First-principles data

r²SCAN predicts that the recoil ejection of OH from the surface of α-quartz SiO2(0001) with 9.7 geminal silanols per nm² (center-of-mass impulse on OH along the outward normal, with its O atom 0.01 Å below the highest atom and 1 O-Si bond to the substrate, cell area 1.44 nm², T = 0 K) has a length of its O-Si bond to the surface (before the kick) of 1.64 Å, a O-H bond length within the group (before the kick) of 0.98 Å, a total Bader charge of the group (before the kick) of -0.79 e, a Bader charge of the kicked O (before the kick) of -1.50 e and a mean Bader charge of the Si bonded to it (before the kick) of 3.22 e.